formula	symmetry	system	functional	calculated energy gap [eV]	measured
cubic F2Sr	Fm-3m	-	PBE+D3(BJ)	6.82	-
Ca2NCl	R-3m	-	r²SCAN+D3(BJ)-ATM	2.68	-
ReRu3	P63/mmc	-	r2SCAN	0.00	-
ReTe2 (001) surface	Pa-3	13.1 Å thin film	PBEsol	0.00	-
IrCo	-	(001) film, about 9 Å thick ({311} on the underlying cubic axes), with Pt for the outermost Ir	PBE	0.00	-
In3Ga2AlP6	Pm	-	revTPSS	1.09	-
Bi3Se2S	P-3m1	(11-20) surface, 4.5 Å film	PBEsol	0.00	-
Li2ZrMoO6	R3	-	PBE	2.63	-
cubic AsB (110) surface	F-43m	8.5 Å thin film	PBE	0.42	AsB (cubic, F-43m): band gap = 2.1 eV (single crystal, (110) face, approximate, interior of cleaved surface, p-type, possible tip-induced band bending, scanning tunnelling spectroscopy)
Li2NbO6Ta	R3	-	HSE06@PBE	5.46	-
Ba3P2SZn	P4/mmm	-	HSE06@PBE	1.00	-
Al4AsP3	P-43m	-	GW (G0W0@PBE)	1.93	-